## I-42d ZnSnP2(100) on F-43m ZnS(100), fit 2
r2SCAN+rVV10 results
work of separation: 1.69 J/m²
shortest distance across: 2.29 Å
interface dipole: -0.09 eV

## Ta2Si(112) with a K(110) overlayer
r2SCAN+rVV10 results
work of separation: 1.13 J/m²
work of adhesion (at most twice the metal's surface energy): 0.26 J/m²
contact angle: 0 degrees
spacing: 2.53 Å

## Pbcm PbO(100)/Pmmm KAuO2(011)
r2SCAN+rVV10 results
work of separation: 0.35 J/m²
shortest distance across: 3.07 Å
interface dipole: 0.23 eV

## Pnma LaBO3(101)/P4/nmm Ba2OTe(001)
r2SCAN+rVV10 results
work of separation: 0.94 J/m²
shortest distance across: 2.76 Å
interface dipole: -0.32 eV